DFT results

Sn2Ge7CSi2 (space group P1)
functional: hybrid DFT (HSE06)
remark: doubtful: it includes the strain energy of another functional's geometry
energy of mixing from SnGe4Si and SnC4Si in the Cm structure: 76.34 meV/atom